HSE06 on r2SCAN geometries run on amorphous multicomponent oxide with In, Ga and Zn cations in a mole ratio of 1:1:4, Ga atom (bonded to 4 O; 3.17 Å from the defect) at an O vacancy (charge +2; the missing O was bonded to 1 In, 1 Ga and 2 Zn; nearest metals Zn at 2.6 Å, In at 2.6 Å, Ga at 2.7 Å, Zn at 2.8 Å and Ga at 3.2 Å) (remark: such values missed their lab check; a learned potential made the glass) finished: ⁷¹Ga C_Q = 17.9 MHz
HSE06 run on wurtzite AlN (P63mc), Hf on Al's site next to a vacancy of N, charge 0, spin 1, about Cs symmetry, nucleus: N with 4 Al at 1.87 to 1.91 Å, 3.57 Å from the atom with the most spin, mean of 2 alike finished: isotropic part of the nitrogen-14 hyperfine tensor = 10.1 MHz, ¹⁴N dipolar HFCC A_dip (A∥ = A_iso + 2A_dip) = 1.30 MHz, ¹⁴N nuclear quadrupole coupling constant = -0.17 MHz, asymmetry of the EFG tensor = 0.57, local spin population from Voronoi analysis = 0.059 electrons, s-orbital spin population in the atom's PAW sphere = 0.007 electrons